compound & space group & case & method & remark & result \\
\hline
Au2 Nb1 & P6/mmm & structure optimized with r2SCAN & LAK + Boltzmann transport with a constant relaxation time & the same calculation in r2SCAN missed its lab check on Hall coefficients for a constant mean free path; the lattice has imaginary phonons at 295 K in one or more functionals; a component's sign depends on the scattering that is assumed; so anisotropic that a polycrystal's value can lie far from the mean & 295 K ordinary Hall coeff. (low field, B along a, − for electrons, + for holes) 0.698 ×10⁻¹⁰ m³/C; ordinary Hall resistivity per unit field ρ_H/B at 295 K for weak B along c (negative for electron-like conduction) 18.4 ×10⁻¹⁰ m³/C; 295 K ordinary Hall coeff. (low field, avg. over directions, − for electrons, + for holes) 6.60 ×10⁻¹⁰ m³/C \\
bridged organosilica glass (SiCOH) with 25% CH₂ and 75% O bridges (simulated as Si₃₂C₁₆O₄₈H₃₂) & - & one N2 molecule, guest stationary in the most stable position of one cell, its centre 2.76 Å from the nearest atom of the empty glass, nearest guest–host pair N–H at 2.59 Å & r2SCAN+rVV10 & the glass is a bond-switching model & rigid-host harmonic ω_max of the guest 2490 cm⁻¹; 2nd highest harmonic frequency from the guest-only partial Hessian 100 cm⁻¹; 3rd highest harmonic vibrational wavenumber of the guest in the rigid glass 90 cm⁻¹; harmonic vibrational frequency of the guest's 4th highest mode with the glass atoms frozen 70 cm⁻¹; harmonic vibrational frequency of the guest's 5th highest mode with the glass atoms frozen 60 cm⁻¹; harmonic vibrational frequency of the guest's 6th highest mode with the glass atoms frozen 30 cm⁻¹ \\
a single Cu adatom on Ru(0001) with Mn in a quarter of its top layer & - & - & RPBE & the same calculation in r2SCAN+rVV10 missed its lab check on metal adatoms; the added element's arrangement is assumed & E_ads (vs. isolated atom, negative = bound) -2.825 eV \\
Al1 N1 & P6₃mc & substitutional Ga on the Al site at a pure-screw threading dislocation (b = c), b = [0001], u = [0001], lowest-energy core of those found, linear defect density 1/(10.0 Å) & DFT-r2SCAN & this method missed its lab check in Si & E_b to the dislocation (q = 0, E_b > 0 attractive) 0.29 eV \\
Al_i in amorphous ZnSnO₃ & - & charge +3 e, most stable site in each amorphous cell, cell-averaged & DFT-r2SCAN & a learned potential made the glass & Q_B(Al) 2.58 e; total magnetisation 0 μB \\
NH₂/NH-terminated amorphous Si₃N₄ (4.3 NH₂/nm², 4.3 NH/nm²) & - & reaction N-H* + HfCp(NMe2)3 → N-Hf(C5H5)(NMe2)2* + HNMe2 (HfCp(NMe2)3 = (cyclopentadienyl)tris(dimethylamido)hafnium) at a full inhibitor layer of trichloro(propyl)silane (bound by Si(nPr)Cl3 + H* → SiC3H7Cl2* + HCl; 2.6 per nm²), in-plane cell area 1.16 nm², pressure of the gas 10 Pa & transition-state theory on ωB97M-V//r2SCAN+rVV10 & not checked against measurements; from a constrained structure, not a true saddle; its edge-sharing tetrahedra may be unusually reactive; one patch of a glass that a learned potential made; the final products' energy is unknown; the slab has a lower form; with estimated vibrations & base-10 logarithm of the per-site net rate in s⁻¹ at 150 °C, assuming no competing reactions -31.5; base-10 logarithm of the per-site net rate in s⁻¹ at 250 °C, assuming no competing reactions -26.3; base-10 logarithm of the per-site net rate in s⁻¹ at 350 °C, assuming no competing reactions -22.7 \\
Ga1 N1 & - & As-for-Ga substitution (As_Ga), charge +1, spin 1/2, about C3v symmetry, nucleus: As with 4 N at 1.91 to 2.16 Å, part of the defect, 2.16 Å from the atom with the most spin & DD-PBE0 on HSE06 geometries & this charge is never the stable one; the isotropic part lacks core polarization & isotropic part of the ⁷⁵As hyperfine interaction 4287 MHz; ⁷⁵As anisotropic HFCC (A∥ − A_iso)/2 16.8 MHz \\
gas-phase ion-pair formation e⁻ + BH2(NMe2) → BH2⁺ + NMe2⁻ + e⁻ & - & - & B2GP-PLYP-D3(BJ)//ωB97X-D3(BJ) & not checked against measurements & E_th (thermochemical, 0 K) 13.35 eV \\
bare α-Al₂O₃ surface with (0001) orientation & - & reaction CCTBA → CO* + C11H10Co2O5* (dissociative adsorption), surface supercell of 1.37 nm² & RPBE//r2SCAN+rVV10 & r2SCAN+rVV10 missed its lab check on barriers; a lower path may exist & transition-state energy relative to the separated reactants 2.26 eV; reverse barrier -0.27 eV \\
substitutional nitrogen impurity (N_O) in amorphous InGaZnO₄ & - & at an O site originally bonded to Ga at 1.92 Å, Zn at 2.00 Å, Ga at 2.11 Å, In at 2.25 Å & DFT-r2SCAN & a learned potential made the glass; not checked against measurements, and a related check on crystals missed; one site in one model & O-vacancy filling reaction energy vs. ½N₂ (q_empty = 0, q_filled = -1, E_F at CBM, favorable below zero) -0.39 eV; O-vacancy filling reaction energy vs. ½N₂ (q_empty = +2, q_filled = -1, E_F at CBM, favorable below zero) 0.42 eV \\
hydroxylated wurtzite ZnO(10-10), with 3.0 terminal OH, 3.0 bridging OH and 3.0 H2O per nm² & - & surface O atom (bonded to H and Zn; accepting 2 H bonds from O; level with the surface's top heavy atom; one of 4 alike) & r2SCAN on r2SCAN+rVV10 geometries & - & ground-state QTAIM charge of O -1.30 e; O Bader charge (core-hole state, incl. hole charge) -0.79 e \\
SiH₃(NiPr₂)* on β-Ga₂O₃(010) fluorinated with 2.9 on-top and 8.7 bridging F per nm² & - & undissociated, 0.73 molecules/nm² & HSE06-D3//r2SCAN+rVV10 & not checked against measurements; the surface is metastable, as it has a lower form; at best metastable, as a reacted form is lower in r2SCAN+rVV10 & adsorption energy (negative if bound) -1.35 eV \\
I⁻ production by DEA to gas-phase ZnFI with ZnF as the neutral fragment & - & - & ωB97M-V//ωB97X-D3(BJ) & not checked against measurements & E_th (thermochemical, 0 K) 0.26 eV \\
a shorted capacitor of monoclinic (P21/c) HfO2 (001) between Ti-ended TiN(111) electrodes & - & 8 cation planes thick, clamped to the polar phase's lattice, twofold axis a along the polar phase's long axis, rock-salt TiN strained to fit the film, abrupt single-domain model, at the narrower of its two interfaces & r2SCAN+rVV10 & not checked against measurements & interfacial O–Ti contact density (O in the film, Ti in the electrode) 20.4 per nm²; d_min(O_film–Ti_electrode) 2.07 Å; mean separation of film O and electrode Ti atoms in contact across the interface 2.23 Å; interfacial Hf–Ti contact density (Hf in the film, Ti in the electrode) 25.5 per nm²; d_min(Hf_film–Ti_electrode) 2.75 Å; mean separation of film Hf and electrode Ti atoms in contact across the interface 3.27 Å \\
non-crystalline In–Ga–Zn oxide with [In]:[Ga]:[Zn] = 1:1:2 & - & Zn atom (bonded to 4 O; 2.56 Å from the defect) at interstitial H (charge +1; as a hydroxyl; nearest metals Zn at 2.6 Å, In at 2.6 Å, In at 2.8 Å, Zn at 2.8 Å and Ga at 3.0 Å) & HSE06 on r2SCAN geometries & such values missed their lab check; a learned potential made the glass; the sign means little, as η is near 1 & ⁶⁷Zn NQCC (C_Q) -25.7 MHz \\
SiI3N(CH3)2 adsorbed on Si-terminated TiSi(210) (axes b < c < a) & - & - & detailed balance with unit sticking on r2SCAN+rVV10//rev-vdW-DF2 & the same calculation in rev-vdW-DF2 missed its lab check on binding energies & log10 of the rate constant for desorption in s⁻¹ at 200 °C 4.9; log10 of the rate constant for desorption in s⁻¹ at 300 °C 7.2; log10 of the rate constant for desorption in s⁻¹ at 400 °C 8.8 \\
reaction Mo(C6H6)2* + O* → Mo(cyclo[CCHCHCHCHCH])(C6H6)* + OH* on Mo(110) & - & - & r2SCAN+rVV10//rev-vdW-DF2 & this method puts whole depositions too far uphill & reaction energy for separately adsorbed reactants and products -2.69 eV \\
reaction Ni(CH₃CH(CH₃)NC(CH₃)NC(CH₃)CH₃)* → Ni* + CH₃CH(CH₃)NC(CH₃)NC(CH₃)CH₃* on Al/Ni-terminated NiAl(110) & - & - & RPBE//rev-vdW-DF2 & this method puts whole depositions too far uphill & reaction energy for separately adsorbed reactants and products 0.27 eV \\
gas-phase dissociation SH(OEt) → S(OEt) + H & - & - & r2SCAN-D4//ωB97X-D3(BJ) & not checked against measurements & bond cleavage energy at 0 K 3.14 eV \\
non-crystalline In–Ga–Zn oxide with [In]:[Ga]:[Zn] = 3:2:1 & - & In atom (bonded to 6 O at 2.07 to 2.41 Å), quenched structure 2, no defects & DFT-r2SCAN & such values missed their lab check, which had only other elements; a learned potential made the glass & ¹¹⁵In nuclear quadrupole coupling constant (C_Q) 272 MHz; asymmetry parameter of the nuclear quadrupole interaction 0.83 \\
polar orthorhombic Hf₀.₅Zr₀.₅O₂ whose cation sites are 12.5% Y and 6.25% Ti, with 3.12% of the O sites vacant to compensate & - & zero pressure, one Hf₁₃Zr₁₃Y₄Ti₂O₆₂ SQS & r2SCAN+rVV10 & not checked against measurements & unit-cell edge length a 5.211 Å; unit-cell dimension along the b axis 5.088 Å; c 5.096 Å \\
m-Hf₀.₅Zr₀.₅O₂ (space group P21/c) with uncompensated oxygen vacancies at 1.56% of oxygen sites & - & epitaxial constraint: polar phase (111), biaxial strain +2%, orientation of lowest energy for this phase, 1 SQS, Hf₁₆Zr₁₆O₆₃ & r2SCAN+rVV10 & - & mean Born charge of hafnium 5.25 e; mean Born charge of zirconium 5.14 e; mean Born charge of oxygen -2.64 e \\
free-standing (1̄01) slab of monoclinic (P21/c) HfO₂ with 8 cation layers & - & 1 HCl(ads) per side per cell, cell area 35 Å² & r2SCAN+rVV10 & not checked against measurements & CN_eff (cation layer 1 from the surface, two-face average) 5.7; CN_eff (cation layer 2 from the surface, two-face average) 6.7; CN_eff (cation layer 3 from the surface, two-face average) 6.7; CN_eff (cation layer 4 from the surface, two-face average) 6.8 \\
splitting of a free AlFBr₂ molecule into neutral AlBr₂ and F fragments & - & - & CCSD(T)//ωB97X-D3(BJ) & not checked against measurements & bond cleavage energy at 0 K 6.60 eV \\
gas-phase reaction TaBr → Ta + Br & - & - & a collision-limit estimate on ωB97M(2)//PBE0-D3(BJ) & not checked against measurements; spin-orbit coupling is treated only roughly; a ground state's spin is unsure & upper limit of log10 k∞ (k∞ in s⁻¹) at 200 °C -22.7; upper limit of log10 k∞ (k∞ in s⁻¹) at 300 °C -16.3; upper limit of log10 k∞ (k∞ in s⁻¹) at 400 °C -11.7 \\
substitutional Cl on the O site in amorphous Ga-Zn-O (Ga:Zn = 1:2) & - & O site with d(O–Ga) = 1.89 Å and d(O–Zn) = 1.96, 2.01, 2.02 Å in the defect-free cell, ε_F at CBM, μ = ½E(Cl₂) and ½E(O₂) & DFT-r2SCAN & a learned potential made the glass; not checked against measurements; one site in one model & defect formation energy E^f[X^q] for q = +1 1.30 eV \\
Cu₂O(100) surface bearing 5.6 bridging OH groups per nm², representing the native oxide of copper & - & reaction WCl5 → WCl4* + Cl* (with one of the surface's O pulled off it and onto the W, so that the unit has no bond to the surface), in-plane cell area 1.43 nm², pressure of the gas 10 Pa & transition-state theory on HSE06-D3(BJ)//r2SCAN+rVV10 & r2SCAN+rVV10 missed its lab check on sticking probabilities; a lower path may exist; a lower, reacted state exists; an electron probably moves on adsorption; includes a rearrangement of the surface; its electronic state is in doubt & common logarithm of the forward reaction rate coefficient (per second, from the adsorbed state) at 250 °C 9.4 \\
reaction CH3NH* → CH3N* + H* on Si-terminated ZrSi2(021) (axes c < a < b) & - & - & RPBE//rev-vdW-DF2 & not checked against measurements & reaction energy for separately adsorbed reactants and products 0.05 eV \\
hexacoordinate site on the (100) face of ScF₃ & - & reaction Sc* + 3 F* + SiCl4(g) → Sc vacancy + ScF2Cl(g) + SiFCl3(g) at a top Sc atom (originally bonded to 6 F), cell area 1.62 nm² & rev-vdW-DF2//r2SCAN+rVV10 & r2SCAN+rVV10 missed its lab check on which materials etch; includes a rearrangement of the surface; the vacancy's form may be peculiar to r2SCAN+rVV10 & net reaction energy per atom removed 4.02 eV \\
isolated neutral Cl–Ag atom pair & - & lowest state found, V(r)/(Z_1Z_2e²/4πε_0r) & scalar-relativistic r2SCAN & not checked against measurements & Coulomb screening function at an internuclear distance of 2 Å -0.000449 \\
Si & Fd-3m & interstitial Cl at the 30° Shockley partial, Burgers vector 1/6⟨112⟩, line along ⟨110⟩, glide plane (111), core structure: glide set, with its core atoms paired along the line, one defect per 15.4 Å of line & DFT-r2SCAN & - & nearest-neighbour distance of Cl in the bulk, charge state +1 2.14 Å; net charge on the chlorine atom from Löwdin population analysis, for the bulk defect with total charge +1 0.00 e \\
baddeleyite (ZrO₂) & - & Sn-for-Zr substitution (Sn_Zr), charge 0, atom: O with 3 Zr at 2.12 to 2.23 Å and 1 Sn at 2.42 Å, 2.4 Å from the defect & HSE06 ΔSCF on r2SCAN geometries & such values missed their lab check & ΔE_B(O 1s) relative to the same site in the perfect lattice -0.32 eV; O 1s BE shift referenced to the mean over O sites in the pristine host -0.07 eV \\